Q: What does DFT (PBEsol) give for Nb₁₁TaSi₁₁B [Amm2]?
A: The D_calc is 7.12 g/cm^3, the signed distance to the hull of all other phases (positive above) is 93 meV/atom and the DOS at the Fermi level is 0.51 per eV per atom.

Q: What does r²SCAN+U give for V₂MnO₇ [R3̄]?
A: The net spin moment is 0.0 Bohr magnetons per atom.

Q: What does derived from HSE06, and from the study of self-trapping (r²SCAN+rVV10, with the carrier's self-interaction removed) give for Cs₆Ta₅NbO₂F₃₄ [P1]?
A: The theoretical band-gap energy reduced by the depth of the small hole polaron level is 1.11 eV.

Q: What does r²SCAN+rVV10 give for BaAg2SiSe3S [Cm]?
A: The D_calc is 5.41 g/cm^3, the signed distance to the hull of all other phases (positive above) is 11 meV/atom and the cohesive energy Ec is 4.02 eV/atom.